Crystal & Case & Theory & Remark & Change in Griffith work of interfacial separation per solute atom (Rice-Wang, negative if embrittling), solute on the SiC fracture surface [eV] \\
\hline
Cr at the coincidence interface of Ru(0001) with Si-terminated 3C-SiC(111) & one solute atom per 0.76 nm², matched at 4:3 surface cells, rotated by 30°, SiC strained by 1.4% and 1.4% & PBEsol & the same calculation in r2SCAN missed its lab check; an idealized interface, with no sites tried inside the SiC; includes a transfer of charge that parted faces wouldn't have & 0.55 \\